We ran PBE0-D3(BJ) on gaseous Ga(NEtMe) and found that its Ga-N bond length (central atom to ligand) is 1.881 angstrom, its IAO partial charge of the central Ga atom is 0.31 e and its q$_{Bader}$(Ga), central atom is 0.57 e.
We ran PBE0-D3(BJ) on gaseous [Ga(NMe2)]2 and found that its Ga-N bond length (central atom to ligand) is 2.135 angstrom, its IAO partial charge of the central Ga atom is 0.29 e, its q$_{Bader}$(Ga), central atom is 0.61 e and its through-space distance between the two central atoms is 3.218 angstrom.
When gaseous Ga(NEt2)3⁻ (doublet, anion of: tris(diethylamido)gallium) is calculated with ωB97X-D3(BJ), the center-to-ligand Ga-N separation is 1.946 angstrom, the min ∠N-Ga-N is 104 ° and the maximum N–Ga–N valence angle is 112 °.
We ran B3LYP-D4/C-PCM on the second transition state in the aqueous cleavage of the Ga-N bond of Ga(OH)2(H2O)-NHGa(OH)2(H2O) (a cluster model of GaN) by HO2⁻ (keeping its O-O bond) (3 further explicit waters, etchant at 1 mol/L, a path on which the metal first binds the new group; at this point: Ga-N breaks) and found that its Ga-N bond distance (bond to the leaving group) is 3.032 angstrom and its magnitude of the imaginary frequency ν‡ is 112 cm⁻¹.